Computed values

WC predicts that rhombohedral europium oxyfluoride has a calculated bandgap of 0.00 eV.

r2SCAN+rVV10 gives an orthorhombic MoCoGe<sub>4</sub>(110) slab [Pmc2<sub>1</sub>, no. 26] (9.5 Å thick film) a calculated bandgap of 0.00 eV.

r2SCAN+rVV10 gives tetragonal NiAu<sub>4</sub>Cu<sub>5</sub> [P4/mmm, no. 123] a calculated bandgap of 0.00 eV.

r2SCAN meta-GGA gives a (100) slab of MgLa<sub>2</sub>P<sub>2</sub> (approximately 12 Å thick, indexed in the ordered unit cell, with Sc on the outermost La sites) a calculated bandgap of 0.00 eV.

HSE06 hybrid DFT predicts that monoclinic CsVS<sub>2</sub> [C2/c, no. 15] has a calculated bandgap of 1.60 eV.

BEEF-vdW gives tetragonal V<sub>3</sub>Cr<sub>2</sub> [I4/mmm, no. 139] a calculated bandgap of 0.00 eV.

PBEsol+DMFT gives an orthorhombic Ti<sub>2</sub>Cu<sub>3</sub>Al(010) slab [Cmmm, no. 65] (6.3 Å thick film) a calculated bandgap of 0.00 eV.

GGA-PBEsol predicts that a monoclinic RbVCl<sub>6</sub>(010) slab [C2/m, no. 12] (6.9 Å thick film) has a calculated bandgap of 0.87 eV.

rMS-RPBEl predicts that a monoclinic gold(100) slab [C2/m, no. 12] (8.9 Å thick film) has a calculated bandgap of 0.00 eV. As measured, bulk Au (Fm-3m) has a band gap of 0 eV (a metal, no gap).

HSE06 hybrid DFT predicts that monoclinic CsFeI<sub>3</sub> [C2/m, no. 12] (remark: doubtful: the cells may be in different spin or electronic states, so their differences needn't come from the stated change) has a calculated bandgap of 1.34 eV.

HSE06 hybrid DFT gives Hf2NiAs [P21/m] a calculated bandgap of 0.00 eV.

HSE06 hybrid DFT predicts that a trigonal In<sub>2</sub>Sn<sub>7</sub>(10-10) slab [P-31m, no. 162] (4.9 Å thick film) has a calculated bandgap of 0.00 eV.

GGA-PBEsol gives cubic MgRuIrSn [F-43m, no. 216] a calculated bandgap of 0.00 eV.

r2SCAN+D3(BJ)-ATM predicts that a rhombohedral potassium hexafluorophosphate(11-20) slab [R-3, no. 148] (11.0 Å thick film) has a calculated bandgap of 8.58 eV.

HSE06 hybrid DFT predicts that a monoclinic PbCd<sub>2</sub>Se<sub>3</sub>(010) slab [C2/c, no. 15] (6.2 Å thick film) has a calculated bandgap of 1.07 eV.

HSE06 hybrid DFT gives the (001) surface of Au3Ag2Zn2 [C2/m] (18.9 Å film) a calculated bandgap of 0.00 eV.

HSE06 hybrid DFT gives orthorhombic CaLa<sub>5</sub>Au<sub>6</sub> [Immm, no. 71] a calculated bandgap of 0.00 eV.

r2SCAN meta-GGA predicts that a monoclinic Nb<sub>2</sub>Se(100) slab [C2/m, no. 12] (20.8 Å thick film) has a calculated bandgap of 0.00 eV.

HISS predicts that the (110) surface of Heusler TiPd2Al [Fm-3m] (19.7 Å film) has a calculated bandgap of 0.00 eV.

HSE06 hybrid DFT gives a tetragonal SrSiAs<sub>2</sub>(110) slab [I-42d, no. 122] (5.0 Å thick film) a calculated bandgap of 1.82 eV.

r2SCAN meta-GGA predicts that orthorhombic YScCu<sub>2</sub>O<sub>2</sub>TeSe [Imm2, no. 44] has a calculated bandgap of 1.04 eV.

r2SCAN meta-GGA gives monoclinic Sc<sub>5</sub>CO<sub>5</sub> [C2/m, no. 12] a calculated bandgap of 0.00 eV.

HISS predicts that a monoclinic ordered ZnS<sub>0.2</sub>Se<sub>0.4</sub>Te<sub>0.4</sub>(010) slab [Cm, no. 8] (8.2 Å thick film) has a calculated bandgap of 3.20 eV.

r2SCAN meta-GGA predicts that a tetragonal In<sub>2</sub>GaP<sub>2</sub>As(100) slab [I-4m2, no. 119] (4.1 Å thick film) has a calculated bandgap of 1.52 eV.